Simulation summary

| crystal | symmetry | theory | remark | formation enthalpy [eV/atom] |
|---|---|---|---|---|
| Au2AgCu | P4/mmm | r2SCAN+D3(BJ) | - | -0.07 |
| TaWSSe3 | P3m1 | r2SCAN+SOC | doubtful: it includes the strain energy of another functional's geometry | -0.82 |
| TaNi$_5$ | F-43m | DFT-HSE06 | - | -0.09 |
| Ba$_3$Ga$_2$WO$_9$ | P-3m1 | DFT-PBEsol | - | -2.53 |
| Ca6TiS8 | Fm-3m | PET-OMat-S (machine-learned potential) | - | -1.96 |
| Ti$_4$NiAl | I422 | DFT-HSE06 | - | -0.14 |
| ZrMoPt$_4$ | Pmmm | PET-MAD-S 1.6 (machine-learned potential) | - | -0.69 |
| CoP2O6 | P-31m | RPA@r2SCAN | not the ground state | -1.94 |
| Al3PAsSb | C2221 | DFT-PBEsol | - | -0.35 |
| Zr$_2$Ni$_2$Sn | Cmmm | SOGGA | - | -0.62 |
| NbW | P4/nmm | DFT-HSE06 | doubtful: it includes the strain energy of another functional's geometry | -0.05 |
| ordered In$_{0.4}$Ga$_{0.2}$Al$_{0.4}$P$_{0.6}$Sb$_{0.4}$ | Cm | r2SCAN+D3(BJ) | - | -0.37 |